Calculated properties

1. polar Pca2_1 Hf₀.₅Zr₀.₅O₂(001) slab between the (110) faces of two tungsten electrodes shorted together, sharp-interface monodomain model, 10 cation planes, ordered alloy supercell, W (bcc, Im-3m) strained to the film's in-plane cell, cubic fluorite reference for P: r2SCAN+rVV10 (remark: not checked against measurements) out-of-plane internal field E_int in the film (positive if parallel to the polarization) 2.2 MV/cm